DFT results

| formula | case | method | mean relative phonon linewidth at 300 K (BTE, machine-learning potential) [%] |
|---|---|---|---|
| double perovskite Cs2NaScBr6 | temperature: 300 | Boltzmann equation in PET-MAD, on a structure that the potential relaxed and DFT didn't | 16.3 |